DFT results

crystal & system & method & remark & result \\
\hline
dissociation of WOCl$_{4}$* into WOCl$_{3}$* and Cl* on the Si-terminated (112) surface of tetragonal WSi$_{2}$ precovered with 6.4 Cl atoms/nm² & 1.24 nm² of surface per periodic cell & optB88-vdW//rev-vdW-DF2 & the same calculation in rev-vdW-DF2 missed its lab check on clean surfaces' barriers; the surface itself rearranges; the layer has a lower arrangement that the search missed; may include a further rebuilding of the surface; only an estimate, as no saddle converged & transition-state energy relative to the adsorbed reactant 0.71 eV \\
reaction Co(iPr-dad)2* → Co(iPr-dad)* + iPr-dad* on Si-terminated CoSi2(111) precovered with 16.1 Si per nm² & 1.49 nm² cell, iPr-dad: 1,4-diisopropyl-1,4-diazabutadiene & RPBE//rev-vdW-DF2 & the surface itself rearranges; only an estimate, as no saddle converged; the reactant is unbound in this method, so this means little & transition-state energy relative to the adsorbed reactant 2.00 eV \\
Hf(NH$_{3}$)F$_{2}$* → Hf(NH$_{3}$)F* + F* on Hf/N-terminated HfN(100) & - & rev-vdW-DF2 & this method missed its lab check & transition-state energy relative to the adsorbed reactant 1.29 eV \\
F-transfer step from adsorbed PtF$_{3}$ to the Pt(111) surface, PtF$_{3}$* → PtF$_{2}$* + F* & - & rev-vdW-DF2 & this method missed its lab check & transition-state energy relative to the adsorbed reactant 0.92 eV \\
H-transfer step from adsorbed CH$_{3}$CCH to the Rh(100) surface, CH$_{3}$CCH* → CH$_{2}$CCH* + H* & - & r²SCAN+rVV10//rev-vdW-DF2 & the same calculation in rev-vdW-DF2 missed its lab check & transition-state energy relative to the adsorbed reactant 0.50 eV; apparent activation energy relative to the gas-phase reactant -3.12 eV \\
reaction SiH3CH3* → SiH2CH3* + H* on Si-terminated MnP-type RhSi(011) (axes b < a < c) precovered with 8.8 CH3 per nm² & 1.58 nm² of surface per periodic cell & RPBE//rev-vdW-DF2 & the layer rearranges into a lower form than its reference; the layer has a lower arrangement that the search missed; the barrier may be too high, as the path starts above the reactants' lowest state; counts from the reactant's rearranged layer; the top may be too high, as its layer is in a higher form than the reactant's; the search may have missed a lower arrangement of the layer; the reactant is unbound in this method, so this means little & transition-state energy relative to the adsorbed reactant 2.20 eV \\
Si$_{2}$H$_{6}$* → SiH$_{3}$SiH$_{2}$* + H* step on an Ru(10$\bar{1}$5) slab with 2.4 Me-amd per nm² already adsorbed & 1.69 nm² cell, Me-amd: N,N'-dimethylacetamidinate & rev-vdW-DF2 & this method missed its lab check on clean surfaces' barriers; an adsorbate has partly split; an adsorbed state may be short-lived; it may split as it lands & transition-state energy relative to the adsorbed reactant 0.05 eV \\
reaction Ni(CH3CH(CH3)NCHCHNC(CH3)CH3)(iPr-dad)* → Ni(iPr-dad)* + CH3CH(CH3)NCHCHNC(CH3)CH3* on Ni(111) & iPr-dad: 1,4-diisopropyl-1,4-diazabutadiene & r²SCAN+rVV10//rev-vdW-DF2 & the same calculation in rev-vdW-DF2 missed its lab check; its magnetic state may differ from rev-vdW-DF2's; close to its periodic image, so may depend on the cell's size; the saddle has no imaginary mode on a rigid slab & transition-state energy relative to the adsorbed reactant 1.28 eV \\
reaction Ni(EtCp)2* → Ni(cyclo[C(CHCH3)CHCHCHCH])(EtCp)* + H* on Ni/Si-terminated NiSi(111) precovered with 7.8 Ni per nm² & 1.54 nm² of surface per periodic cell & r²SCAN+rVV10//rev-vdW-DF2 & the same calculation in rev-vdW-DF2 missed its lab check on clean surfaces' barriers; an adsorbate's ring lies on the surface, and has nearly left its metal & transition-state energy relative to the adsorbed reactant 1.05 eV \\
cleavage of iodine from surface-bound SiICH3, with SiCH3 and I both staying adsorbed, on Mo5Si3(110) terminated by silicon & - & r²SCAN+rVV10//rev-vdW-DF2 & the same calculation in rev-vdW-DF2 missed its lab check & transition-state energy relative to the adsorbed reactant 0.27 eV \\
the reaction MoO2Br2* → MoO2Br* + Br* on Si-terminated Mo3Si(110) precovered with 14.8 H per nm² & 1.35 nm² cell & optB88-vdW//rev-vdW-DF2 & the same calculation in rev-vdW-DF2 missed its lab check on clean surfaces' barriers; the layer rearranges into a higher form than its reference, and a lower one may exist; the barrier may be too high, as the path starts above the reactants' lowest state & transition-state energy relative to the adsorbed reactant 1.45 eV \\
Mo(PF$_{3}$)$_{6}$* → Mo(PF$_{3}$)$_{5}$* + PF$_{3}$* on Mo(110) precovered with 4.6 H atoms/nm² & 1.75 nm² of surface per periodic cell & rev-vdW-DF2 & this method missed its lab check on clean surfaces' barriers; a ligand is bound by another atom than usual; only an estimate, as no saddle converged & transition-state energy relative to the adsorbed reactant 0.25 eV \\
SiH$_{4}$* → SiH$_{3}$* + H* on a RuSi(110) slab (CsCl type, Ru/Si-terminated) with a preadsorbed Si coverage of 14.4 nm⁻² & 0.97 nm² of surface per periodic cell & optB88-vdW//rev-vdW-DF2 & the same calculation in rev-vdW-DF2 missed its lab check on clean surfaces' barriers; the surface itself rearranges & transition-state energy relative to the adsorbed reactant 0.92 eV; reverse reaction barrier with respect to separately adsorbed products 1.48 eV; apparent activation energy relative to the gas-phase reactant 0.65 eV \\
conversion of the ring species cyclo[C(CH$_{2}$O)CHCHCHCH]* to cyclo[C(CH$_{2}$)CHCHCHCH]* with release of O* onto Ir(100) & - & optB88-vdW//rev-vdW-DF2 & the same calculation in rev-vdW-DF2 missed its lab check; the barrier may be too low, as DFT didn't follow the whole path & transition-state energy relative to the adsorbed reactant 0.78 eV \\
the reaction AlCl2* → AlCl* + Cl* on Al/Co-terminated CoAl(110) precovered with 5.5 P per nm² & 0.91 nm² cell & optB88-vdW//rev-vdW-DF2 & the same calculation in rev-vdW-DF2 missed its lab check on clean surfaces' barriers; the program warned about an electronic state; the saddle has no imaginary mode on a rigid slab; the surface itself rearranges & transition-state energy relative to the adsorbed reactant 1.05 eV \\
SiH$_{2}$I$_{2}$* → SiHI$_{2}$* + H* on the Si-terminated tetragonal MoSi$_{2}$(112) surface with 1.8 C$_{6}$H$_{6}$/nm² preadsorbed & 1.65 nm² of surface per periodic cell & r²SCAN+rVV10//rev-vdW-DF2 & the same calculation in rev-vdW-DF2 missed its lab check on clean surfaces' barriers & transition-state energy relative to the adsorbed reactant 0.36 eV; apparent activation energy relative to the gas-phase reactant -0.33 eV \\
Ru(CH$_{3}$C(CH)C(CH$_{2}$)CH$_{3}$)* → Ru* + CH$_{3}$C(CH)C(CH$_{2}$)CH$_{3}$* over the Al/Ru-terminated RuAl (110) surface & - & RPBE//rev-vdW-DF2 & - & transition-state energy relative to the adsorbed reactant 0.85 eV \\
reaction Al(N(CH3)2)2(Cp)* → Al(N(CH3)2)(Cp)* + N(CH3)2* on Al/Cu-terminated η2-CuAl(001) (axes b < c < a) & - & r²SCAN+rVV10//rev-vdW-DF2 & the same calculation in rev-vdW-DF2 missed its lab check; an adsorbate's ring lies on the surface, and has nearly left its metal & transition-state energy relative to the adsorbed reactant 0.75 eV \\
the reaction AlCl3* → AlCl2* + Cl* on Al/Ni-terminated NiAl(110) precovered with 8.5 CO per nm² & 0.94 nm² cell & rev-vdW-DF2 & this method missed its lab check on clean surfaces' barriers; the barrier may be too high, as the path starts above the reactants' lowest state; the saddle has no imaginary mode on a rigid slab & transition-state energy relative to the adsorbed reactant 0.45 eV \\
decomposition of adsorbed CH$_{3}$CH$_{2}$C to adsorbed CH$_{3}$CHC and adsorbed H on silicon-terminated HfSi(210) (indexed with b < c < a) & - & RPBE//rev-vdW-DF2 & - & transition-state energy relative to the adsorbed reactant 0.65 eV \\
Cu(dmap)2* → Cu(CH$_{3}$N(CH$_{3}$)CH$_{2}$CH(CH$_{2}$)O)(dmap)* + H*, θ-CuAl$_{2}$(001) (Al-terminated), 2.7 C$_{2}$H$_{5}$ nm⁻² precoverage & 1.83 nm² cell, dmap: 1-dimethylamino-2-propoxide & RPBE//rev-vdW-DF2 & the surface itself rearranges; an adsorbed state may be short-lived & transition-state energy relative to the adsorbed reactant 1.61 eV \\
surface reaction Al(CH$_{3}$)$_{2}$BrCl* → Al(CH$_{3}$)$_{2}$Cl* + Br* on aluminum-terminated D023-ZrAl$_{3}$(110) & - & r²SCAN+rVV10//rev-vdW-DF2 & the same calculation in rev-vdW-DF2 missed its lab check; DFT didn't follow the whole path & transition-state energy relative to the adsorbed reactant 0.48 eV \\
SiH$_{2}$I$_{2}$(ads) → SiH$_{2}$I(ads) + I(ads) on Me-amd-precovered (3.2 nm⁻²) Co/Si-terminated CoSi(100) & 1.56 nm² cell, Me-amd: N,N'-dimethylacetamidinate & r²SCAN+rVV10//rev-vdW-DF2 & the same calculation in rev-vdW-DF2 missed its lab check on clean surfaces' barriers; it may split as it lands; the layer has a lower arrangement that the search missed; the saddle has no imaginary mode on a rigid slab; the saddle is mainly another motion than the bond's breaking; the slab's lower magnetic state isn't used & transition-state energy relative to the adsorbed reactant 0.36 eV \\
reaction NiCp(NO)* → Ni(cyclo[CCHCHCHCH])(NO)* + H* on Si-terminated NiSi2(111) precovered with 7.8 Cl per nm² & 1.15 nm² of surface per periodic cell & optB88-vdW//rev-vdW-DF2 & the same calculation in rev-vdW-DF2 missed its lab check on clean surfaces' barriers; an adsorbed state may be short-lived; the surface itself rearranges; the layer rearranges into a higher form than its reference, and a lower one may exist & transition-state energy relative to the adsorbed reactant 2.35 eV \\